Calculated properties

tetragonal Ge3La2Pt4Y (P-4m2, tetragonal) by r2SCAN -> mean ε2 over 800–2500 nm (interband only, no Drude term) 26
rhombohedral AlPt2Sn4 (R-3m, rhombohedral) by r2SCAN -> mean ε2 over 800–2500 nm (interband only, no Drude term) 44
hexagonal IrLa3PtRhSn3 (P-6, hexagonal) by r2SCAN -> mean ε2 over 800–2500 nm (interband only, no Drude term) 19
orthorhombic B6Ti4V (Cmmm, orthorhombic) by r2SCAN -> mean ε2 over 800–2500 nm (interband only, no Drude term) 32
HfZnIn (P-6m2) by r2SCAN -> mean ε2 over 800–2500 nm (interband only, no Drude term) 26
orthorhombic NiY2 (Pnma, orthorhombic) by r2SCAN -> mean ε2 over 800–2500 nm (interband only, no Drude term) 26
BaYAu2Sb2 (P-3m1) by r2SCAN+rVV10 -> mean ε2 over 800–2500 nm (interband only, no Drude term) 8.6
orthorhombic Ba2PdSi3 (Fmmm, orthorhombic) by r2SCAN -> mean ε2 over 800–2500 nm (interband only, no Drude term) 22
Pd14AgSb (P4/mmm) by r2SCAN -> mean ε2 over 800–2500 nm (interband only, no Drude term) 57
orthorhombic CuLa2Pd3 (Pmm2, orthorhombic) by r2SCAN -> mean ε2 over 800–2500 nm (interband only, no Drude term) 25
tetragonal Hf2Pt (I4/mmm, tetragonal) by r2SCAN -> mean ε2 over 800–2500 nm (interband only, no Drude term) 27
hexagonal CaGaSi (P63/mmc, hexagonal) by r2SCAN -> mean ε2 over 800–2500 nm (interband only, no Drude term) 15
tetragonal Cu2Pd3Zn (P4/mmm, tetragonal) by r2SCAN -> mean ε2 over 800–2500 nm (interband only, no Drude term) 26
CaMoB4 (P6/mmm) by r2SCAN -> mean ε2 over 800–2500 nm (interband only, no Drude term) 32
orthorhombic BLaN (Cmcm, orthorhombic) by r2SCAN -> mean ε2 over 800–2500 nm (interband only, no Drude term) 3.9
monoclinic InNi2Si4Y4 (C2/m, monoclinic) by r2SCAN -> mean ε2 over 800–2500 nm (interband only, no Drude term) 25